Simulation summary

(100)-oriented marcasite-type ruthenium dinitride surface, 8.1 Å thick layer by r2SCAN => average DOS within approximately ±0.2 eV of the Fermi level 0.447 states/eV per atom
hexagonal CaZnGe (calcium zinc germanide) (P63/mmc, No. 194), (11-20) surface, 4.2 Å thick layer by r2SCAN+rVV10 (remark: doubtful) => average DOS within approximately ±0.2 eV of the Fermi level 0.163 states/eV per atom
tetragonal intermetallic PtNi4Cu4 (I4/mmm, No. 139) by HSE06 (remark: doubtful: a missing or small moment may come from starting with too little spin, or none) => average DOS within approximately ±0.2 eV of the Fermi level 0.429 states/eV per atom
tetragonal intermetallic Ti3Cu2Ga (P4/mmm, No. 123) by vdW-DF3-opt1 => average DOS within approximately ±0.2 eV of the Fermi level 1.020 states/eV per atom
hexagonal intermetallic Zr3Co2PdAl3 (P-62m, No. 189) by OFR2 => average DOS within approximately ±0.2 eV of the Fermi level 0.544 states/eV per atom
(001)-oriented tetragonal intermetallic YRu4Sn6 surface (I-42m, No. 121), 9.8 Å thick layer by HSE06 => average DOS within approximately ±0.2 eV of the Fermi level 0.429 states/eV per atom
(010)-oriented monoclinic intermetallic PtNi2 surface (C2/m, No. 12), 3.7 Å thick layer by PBEsol => average DOS within approximately ±0.2 eV of the Fermi level 1.667 states/eV per atom, spin polarisation near the Fermi level -60.58 %, largest on-site spin moment 0.891 Bohr magnetons
tetragonal intermetallic Pd2AgCu3 (P4/mmm, No. 123) by PBEsol => average DOS within approximately ±0.2 eV of the Fermi level 0.249 states/eV per atom, GH 47.03 GPa, Young's modulus (Voigt–Reuss–Hill average) 129.0 GPa, elastic tensor component C11 181.1 GPa, elastic tensor component C12 163.4 GPa, elastic tensor component C13 155.4 GPa
AuAl (P4/nmm), (001) surface, 10.5 Å film by r2SCAN (remark: doubtful) => average DOS within approximately ±0.2 eV of the Fermi level 0.242 states/eV per atom
(001)-oriented tetragonal intermetallic PtAu4Ag4 surface (I4/mmm, No. 139), 8.2 Å thick layer by PBEsol (remark: doubtful: the k-mesh, or the interpolation on it, may be too coarse) => average DOS within approximately ±0.2 eV of the Fermi level 0.309 states/eV per atom
CoCu8 (I4/mmm) by vdW-DF-C09 => average DOS within approximately ±0.2 eV of the Fermi level 0.726 states/eV per atom, spin polarisation near the Fermi level -57.29 %, largest on-site spin moment 1.151 Bohr magnetons
(010)-oriented orthorhombic intermetallic MnNi5 surface (Cmmm, No. 65), 10.5 Å thick layer by PBEsol => average DOS within approximately ±0.2 eV of the Fermi level 1.546 states/eV per atom, spin polarisation near the Fermi level -10.66 %, largest on-site spin moment 2.830 Bohr magnetons
hexagonal ordered Zr0.5Ti0.5B2 (P6/mmm, No. 191) by HSE12s => average DOS within approximately ±0.2 eV of the Fermi level 0.110 states/eV per atom
Ba2Au3 (R-3m), (11-20) surface, 11.9 Å film by HSEsol => average DOS within approximately ±0.2 eV of the Fermi level 0.431 states/eV per atom
(110)-oriented monoclinic intermetallic ScAg8Zn2 surface (C2/m, No. 12), 7.9 Å thick layer by r2SCAN => average DOS within approximately ±0.2 eV of the Fermi level 0.443 states/eV per atom
intermetallic Mg2Pd4Sn3, slab model of the (001) surface, film thickness ca. 9 Å, {0001} surface in the underlying hexagonal setting, Si substitution at the outermost Sn positions by HSE12s => average DOS within approximately ±0.2 eV of the Fermi level 0.315 states/eV per atom
rhombohedral Y3Se2 (yttrium selenide) (R-3m, No. 166) by optPBE-vdW => average DOS within approximately ±0.2 eV of the Fermi level 0.921 states/eV per atom
orthorhombic intermetallic Nb2WMo4 (Fmm2, No. 42) by HSE06 => average DOS within approximately ±0.2 eV of the Fermi level 0.423 states/eV per atom
Mg4Sc5Al (P4/mmm), (110) surface, 7.4 Å film by PBEsol => average DOS within approximately ±0.2 eV of the Fermi level 1.290 states/eV per atom
Mn8N, (111) film, about 8 Å thick, with Fe for the outermost Mn by PBEsol (remark: doubtful) => average DOS within approximately ±0.2 eV of the Fermi level 1.111 states/eV per atom, spin polarisation near the Fermi level -3.72 %, largest on-site spin moment 2.614 Bohr magnetons
(110)-oriented tetragonal intermetallic HfNbMn2 surface (P4/mmm, No. 123), 4.3 Å thick layer by PBEsol+SOC => average DOS within approximately ±0.2 eV of the Fermi level 1.414 states/eV per atom, largest on-site spin moment 1.743 Bohr magnetons, largest magnitude of the atomic orbital moment μL 0.028 Bohr magnetons
orthorhombic Ti2Ni3Si4 (titanium nickel silicide) (Cmce, No. 64), (110) surface, 4.7 Å thick layer by WC => average DOS within approximately ±0.2 eV of the Fermi level 0.798 states/eV per atom
(11-20)-oriented trigonal intermetallic AuAgCuIn surface (P3m1, No. 156), 4.5 Å thick layer by PBEsol (remark: doubtful) => average DOS within approximately ±0.2 eV of the Fermi level 0.430 states/eV per atom
hexagonal AsCo2Te2 (P63/mmc, No. 194), isolated sheet, N = 2 layers by LDA => average DOS within approximately ±0.2 eV of the Fermi level 0.574 states/eV per atom
rhombohedral nickel selenide (R-3m, No. 166), isolated sheet, N = 3 layers by rVV10 => average DOS within approximately ±0.2 eV of the Fermi level 0.852 states/eV per atom
monoclinic ordered Hf0.5Ti0.5Se2 (C2/m, No. 12), isolated sheet, 1 layer thick by LDA => average DOS within approximately ±0.2 eV of the Fermi level 0.209 states/eV per atom
orthorhombic Ba3Ge4 (barium germanide) (Immm, No. 71), (010) surface, 7.5 Å thick layer by HISS => average DOS within approximately ±0.2 eV of the Fermi level 0.411 states/eV per atom
Zr2WVC4 (R3m), (11-20) surface, 6.3 Å film by r2SCAN => average DOS within approximately ±0.2 eV of the Fermi level 0.427 states/eV per atom
orthorhombic intermetallic Hf3Ti2In (Cmmm, No. 65) by r2SCAN+SOC => average DOS within approximately ±0.2 eV of the Fermi level 1.108 states/eV per atom
tetragonal Ca4Al2N (calcium aluminum nitride) (I41/amd, No. 141), (110) surface, 6.8 Å thick layer by r2SCAN => average DOS within approximately ±0.2 eV of the Fermi level 0.545 states/eV per atom
hexagonal MnAl6Si2 (manganese aluminum silicide) (P-62m, No. 189), (10-10) surface, 17.7 Å thick layer by HSE06 => average DOS within approximately ±0.2 eV of the Fermi level 0.235 states/eV per atom
tetragonal Ba2ScO4 (barium scandium oxide) (I4/mmm, No. 139) by r2SCAN+rVV10 => average DOS within approximately ±0.2 eV of the Fermi level 1.129 states/eV per atom